Task: estimate the B2GP-PLYP-D3(BJ)//ωB97X-D3(BJ) result for the gas-phase ion-pair formation e⁻ + BrCN → CBr⁻ + N⁺ + e⁻ (parent molecule: cyanogen bromide) (remark: not checked against measurements).
Answer: thermochemical threshold energy at 0 K 21.10 eV

Q: What does B2GP-PLYP-D3(BJ)//ωB97X-D3(BJ) give for the gas-phase dissociative ionization e⁻ + Co(CO)(NO)(CNMe) → Co(NO)(CNMe) + CO⁺ + 2 e⁻ (CNMe: methyl isocyanide) (remark: not checked against measurements)?
A: The thermochemical threshold energy at 0 K is 15.46 eV.

Task: estimate the ωB97M-V//ωB97X-D3(BJ) result for the gas-phase ion-pair formation e⁻ + SiI(OMe)2 → SiI(OMe)⁻ + OCH3⁺ (rearranged) + e⁻ (remark: not checked against measurements).
Answer: thermochemical threshold energy at 0 K 9.20 eV

Q: What does r²SCAN-D4//ωB97X-D3(BJ) give for the gas-phase ion-pair dissociation e⁻ + TiCl3(NCO) → TiCl2(NCO)⁺ + Cl⁻ + e⁻ (remark: not checked against measurements)?
A: The thermochemical threshold energy at 0 K is 9.03 eV.